First-principles data

According to r2SCAN, vacancy-mediated migration of Mo in palladium silicide (space group P6̄2m, no. 189) (substitutional on the Pd site, paired with a Pd vacancy, chemical potentials limited by the elemental phases or spontaneous vacancy formation, competing compounds neglected) (remark: this method missed its lab check; diffusion in real samples may be far faster) has an activation energy of diffusion with equilibrium vacancies (Pd-rich) of 2.92 eV and an activation energy of diffusion with equilibrium vacancies (Si-rich) of 1.88 eV.
At the PBEsol ΔSCF on r2SCAN+rVV10 geometries level, a C atom (bonded to 2 H, C and Ga; C-C 1.53 Å, C-Ga 2.05 Å; one of 2 alike) of intact adsorbed GaEt3 on clean Co(0001) (1.19 nm⁻² coverage) (remark: not checked against measurements; at best metastable, as a reacted form is lower) shows a core-level C 1s binding-energy shift (relative to C bonded to 2 H, C and Ga in gaseous GaEt3, after adding the adsorbate-free surface's work function) of -1.23 eV.
At the binary-encounter-Bethe (BEB) theory on G0W0 levels//ωB97X-D3(BJ) level, gaseous Te(NH2)(NEtMe) (name: amido(ethylmethylamido)tellurium) (remark: not checked against measurements) shows a total electron-impact ionization cross section at 50 eV of 19.3 Å², a total electron-impact ionization cross section at 70 eV of 19.9 Å², a total electron-impact ionization cross section at 100 eV of 19.0 Å², a total electron-impact ionization cross section at 200 eV of 14.7 Å², a total electron-impact ionization cross section at 500 eV of 8.45 Å² and a total electron-impact ionization cross section at 1000 eV of 5.08 Å².
At the HSE06 level, P on Si's site next to P on Si's site in HfSiO4 (space group I41/amd) (in its lowest form at each charge) (remark: the pair may not be bound; not checked against measurements) shows a transition level above valence band (0/-2) of 6.03 eV, a pressure coefficient of the transition level's height above the valence band (0/-2) of 19 meV/GPa and a pressure coefficient of the transition level's depth below the conduction band (0/-2) of 5 meV/GPa.
At the PBEsol level, boundary diffusion of In in fcc Cu along the Σ11 (113)[11̄0] symmetric tilt boundary (remark: the same calculation in r2SCAN missed its lab check) shows an activation energy including any defect formation (along [1-10]) of 1.43 eV, an activation energy including any defect formation (along [33-2]) of 1.80 eV, an activation energy in the easiest direction minus the bulk's of -0.36 eV and an activation energy in the easiest direction minus the bulk's, plus the segregation energy of -0.75 eV.
According to HSE06 on r2SCAN geometries, an extra Tl atom in porous organosilicate glass (SiCOH) with two methyl groups to three Si (charge +2, Fermi level at mid-gap, mean over cells' lowest sites) (remark: not checked against measurements; the glass is a bond-switching model) has a solution energy (against a free Tl atom) of 2.12 eV.
According to HSE06, interstitial oxygen in amorphous In₂O₃ (site hosting a peroxo group at defect charge 0, one O bound to two In (2.21, 2.42 Å) and the other to three In (2.25, 2.32, 2.56 Å)) (remark: a learned potential made the glass; not checked against measurements, and a related check on crystals missed; a single hole may be bound too weakly; one site in one model) has an effective correlation energy U of -0.35 eV.
At the RPBE-D3//r2SCAN+rVV10 level, CF2 adsorbed on AlN(10-10), with one F on each top Al and one H on each top N (coverage 1.08 per nm², intact) (remark: not checked against measurements; at best metastable, as a reacted form is lower in r2SCAN+rVV10) shows an adsorption energy (negative if bound) of -0.31 eV.
According to TASK on r2SCAN+rVV10 geometries, a shorted capacitor of tetragonal (P42/nmc) ZrO2 (100) between O-ended RuO2(100) electrodes (8 cation planes thick, clamped to the polar phase's lattice, pseudocubic indices, fourfold axis in the plane along the polar phase's long axis, rutile RuO2 strained to fit the film, single domain) (remark: not checked against measurements; an electrode reconstructed; an interface reacted; sensitive to spin) has an out-of-plane electric field in the film (magnitude) of 0.0 MV/cm.
According to G0W0@ωB97X-D3(BJ)//ωB97X-D3(BJ), gaseous Ru(CO)(tBu-dad) (name: carbonyl(1,4-di-tert-butyl-1,4-diazabutadiene)ruthenium) (remark: not checked against measurements; a ground state's spin is unsure) has a binding energy of occupied level 25 (counted from the highest, with levels of like energy grouped) of 18.2 eV, a binding energy of occupied level 26 (counted from the highest, with levels of like energy grouped) of 19.1 eV, a binding energy of occupied level 27 (counted from the highest, with levels of like energy grouped) of 21.4 eV, a binding energy of occupied level 28 (counted from the highest, with levels of like energy grouped) of 22.5 eV, a binding energy of occupied level 29 (counted from the highest, with levels of like energy grouped) of 24.2 eV and a binding energy of occupied level 30 (counted from the highest, with levels of like energy grouped) of 25.3 eV.
At the r2SCAN+rVV10 with PBEsol's Born charges and ε∞ level, a perovskite cell of 8 BaTiO₃ units with co-substitution of 1 Ti by Mg and 2 Ba by La (Cm symmetry, lowest in energy of the configurations tested, zero-stress cell, axes apc ≤ bpc ≤ cpc, single domain at constant strain and 0 K) (remark: this method missed its lab check; functionals disagree on whether it's polar; seems to include a switch that may be irreversible; the cell is polar, so this may be a frozen ferroelectric's response) shows a permittivity between fields of ±1 MV/cm (along a) of 183, a polarization induced by 1 MV/cm (along a, in the stiffer sense) of 10.44 μC/cm², an energy density stored at 1 MV/cm (along a, in the stiffer sense) of 4.04 J/cm³, a polarization induced by 1 MV/cm (along a, in the softer sense) of 21.78 μC/cm² and an energy density stored at 1 MV/cm (along a, in the softer sense) of 4.17 J/cm³.
According to HSE06 ΔSCF on r2SCAN+rVV10 geometries, an O atom (bonded to C and Hf, and to Hf of the surface; one of 2 alike) of intact adsorbed Hf(OtBu)4 on OH-terminated m-HfO₂(1̄11) (terminal OH: 2.3 nm⁻², bridging OH: 2.3 nm⁻²) (0.57 nm⁻² coverage) (remark: not checked against measurements) has a core-level O 1s binding-energy shift (relative to O bonded to C and Hf in gaseous Hf(OtBu)4) of -0.18 eV.
According to RPBE + harmonic transition-state theory, Sᵢ migration in nickel (space group Fm3̄m, no. 225) (FM order, S₂ atmosphere at 1 bar, ideal dilute solution model, compound phases excluded) (remark: not checked against measurements) has a log10 of the permeability in atoms/(m s) (100 °C) of -15.9, a log10 of the permeability in atoms/(m s) (400 °C) of -0.6 and a log10 of the permeability in atoms/(m s) (800 °C) of 6.5.
At the r2SCAN level, Mg on Ga's site next to S on O's site in β-Ga2O3 (space group C2/m) (charge +3, at a 6-fold site of Ga and a 3-fold site of O, C1 symmetry, local vibrational mode: the highest of 2, mainly a stretch of O-S) (remark: may lie within the host's longitudinal optical band) shows a share of the mode's kinetic energy (on an O 1.60 Å from the defect's S, the higher in share of 2 such) of 0.53, a share of the mode's kinetic energy (on the defect's S) of 0.29 and a share of the mode's kinetic energy (on an O 1.60 Å from the defect's S, the lower in share of 2 such) of 0.09.
According to r2SCAN + T-matrix and Boltzmann transport, substitutional Sr in silicon (defect charge +1, spin moment 1 μB, off-site Sr configuration, scattering by free carriers excluded) (remark: this method missed its lab check on dopants that give free carriers; leaves out scattering by the defect's spin or reorientation; rough, as it's largely extrapolated to long waves; rough, as its spin state depends on the k-points; rough, as an atom is too loosely held to be harmonic) has a lattice thermal conductivity at 300 K (1e21 defects/cm³) of 13.4 W/(m K).
At the LAK on r2SCAN geometries level, an O atom (bonded to 2 In and 2 Zn; 2.88 Å from the defect) at an O vacancy (charge +2; the missing O was bonded to 1 In and 3 Zn; nearest metals Zn at 2.1 Å, Zn at 2.3 Å, In at 2.6 Å, Zn at 2.9 Å and Zn at 2.9 Å) in amorphous In-Zn oxide (In:Zn = 1:2) (remark: such values missed their lab check; a learned potential made the glass; the sign means little, as η is near 1) shows a quadrupole coupling C_Q of ¹⁷O of 1.83 MHz.